| crystal | system | method | remark | reactive adsorption energy from the gas (negative if exothermic) [eV] |
|---|---|---|---|---|
| WF₆ on α-Al₂O₃(0001) chlorinated to 5.1 terminal Cl per nm², with 5.1 bridging OH per nm² | coverage 0.73 per nm², reacted: WF6Cl (with Cl from the surface, on Al) | r²SCAN+rVV10 | not checked against measurements; other products may be lower | -0.57 |